With r2SCAN+D3(BJ)-ATM, we obtain for the (100) facet of Sr<sub>6</sub>Zn<sub>5</sub>Al [Cmmm, orthorhombic] (8.1 Å film) a calculated band-gap energy of 0.00 eV.
Calculations on Cd<sub>3</sub>Hg<sub>3</sub>S<sub>4</sub>Se<sub>2</sub> [P1, triclinic] with sX-LDA yield a calculated band-gap energy of 0.66 eV.